Crystal, Symmetry, Functional, Energy relative to the composition-weighted average of AgInSe2 and AgInS2 in their I-42d forms [meV/atom]
In2Ag2Se3S, "C2, no. 5", hybrid DFT (HSE06), 2.263
InAgSeS, "I212121, no. 24", hybrid DFT (HSE06), 4.152